Crystal, Space group, Case, Theory, Remark, Optical ionization energy (vertical) for electron detrapping from charge +1 [eV], "Vertical luminescence energy for valence-band hole capture, initial defect charge +1 [eV]"
InGaZnO4, P2/m, "defect pair of a Hf-on-In substitution and a missing O atom, ordered-cation model, In site coordinated by 6 O at 2.19 Å on average and O site by 3 In and 1 Zn at 2.12 Å on average, total magnetization 1 μB (q = +2) and 0 μB (q = +1), q = +2 in a metastable geometry", HISS, one charge is never the lowest (negative U); the pair isn't bound at some charges; such values missed their lab check, 2.56, 1.48